DFT results

1. cubic MnRuRhSb (F-43m), V_Rh^× defect, Rh-rich conditions: DFT (r2SCAN) unrelaxed E_form 1.13 eV, total magnetic moment change ΔM -2.9 Bohr magnetons
2. cubic ZnBe3Te4 (P-43m), Zn_Te defect: r2SCAN with HSE06 band edges double donor level (2+/+) above Ev 0.46 eV, double donor level (2+/+) below Ec 2.26 eV, donor level (+/0) above Ev 1.17 eV, donor level (+/0) below Ec 1.55 eV, acceptor level (0/-) above Ev 1.47 eV, acceptor level (0/-) below Ec 1.24 eV
3. rhombohedral Sr2PdCu (R3m): r2SCAN+rVV10 overall nucleus-to-nucleus thickness of the 2D sheet 3.80 Å, relaxation strain of the exfoliated layer 0.8 %, bulk interlayer spacing 7.73 Å, distance of closest approach between atoms of different layers 4.56 Å
4. orthorhombic CaLu2O4 (Pnma), V_O defect, 4c lattice site at (0.49, 0.25, 0.29) in reduced coordinates: hybrid DFT (HSE06) (remark: further charges may be stable) double donor level (2+/+) above Ev 3.03 eV, double donor level (2+/+) below Ec 2.32 eV, donor level (+/0) above Ev 3.97 eV, donor level (+/0) below Ec 1.38 eV
5. 4H-SiC (P63mc), B on C's site next to N on C's site: hybrid DFT (HSE06) binding energy of the complex for EF at the VBM (positive means attraction) 0.03 eV, binding energy of the complex for EF at midgap (positive means attraction) 0.52 eV, binding energy of the complex for EF at the CBM (positive means attraction) 0.52 eV, binding energy of the complex for neutral pair from neutral constituents (positive means attraction) 3.07 eV
6. tetragonal BaCuTeF (P4/nmm), (101) facet, Te termination above CuF, from the bulk band edges: DFT (r2SCAN) EA 2.8 eV
7. orthorhombic ZnC4N6 (Pnma), V_C^× defect, 4c site (0.06, 0.25, 0.48), under C-rich conditions: r2SCAN+rVV10 total magnetic moment change ΔM 0.0 Bohr magnetons
8. rhombohedral AgBiS2 (R-3m), Sr_Ag defect, growth conditions giving the lowest defect formation energy: r2SCAN with HSE06 band edges (remark: further charges may be stable) charge-state +1 formation energy (EF at the VB maximum) -0.10 eV, charge-state 0 formation energy (EF at the VB maximum) 1.00 eV
9. C-type Sc2O3, (F_O–V_Sc) defect complex: hybrid DFT (HSE06) (remark: the host may rearrange around F_O–v_Sc(+1)) metastable donor level (+/0) above Ev 1.81 eV, metastable donor level (+/0) below Ec 3.88 eV
10. rhombohedral CaNi12B6 (R-3m), (02-21) facet, Ca termination above Ni2B: DFT (r2SCAN) work function 3.7 eV
11. YAl0.125V0.875O3 (Pnma), random solid solution: hybrid DFT (HSE06) calculated band gap 2.4 eV
12. tetragonal BaSrRh2Ge2 (P4mm): r2SCAN+rVV10 relaxation strain of the exfoliated layer 0.2 %, bulk interlayer spacing 9.23 Å, distance of closest approach between atoms of different layers 4.71 Å
13. orthorhombic GeAsSe (Pnna), V_As defect: DD-RSH-CAM luminescence band width at room temperature for capture of an electron by the defect with charge 0 0.34 eV
14. tetragonal double perovskite Sr2GaSbO6, V_O^× defect, 8h position, fractional coordinates 0.22, 0.28, 0, under oxygen-rich conditions: DFT (r2SCAN) unrelaxed E_form 4.73 eV, total magnetic moment change ΔM 0.0 Bohr magnetons
15. monoclinic Cu2TiSe3 (C2/m), V_Cu defect, site multiplicity 4, Wyckoff letter i, coordinates 0.29, 0, 0.56: r2SCAN with HSE06 band edges acceptor level (0/-) above Ev 0.03 eV, acceptor level (0/-) below Ec 0.81 eV
16. rutile TiO2 (P4_2/mnm), manganese interstitial migration, q=+3, unpaired electrons: 4: DFT (r2SCAN) migration energy along [0 0 1] 0.57 eV, Em (3D, upper bound) 1.10 eV